Calculated properties

triclinic Li$_5$Co$_2$MnO$_8$ (space group P-1, No. 2)
functional: r2SCAN+U
atomic volume: 8.1 Å3/atom